interstitial diffusion of H along the (11-22) twin boundary of WC-type TaN; PBEsol (remark: not checked against measurements); segregation energy from the same defect in bulk TaN (negative if bound) -1.49 eV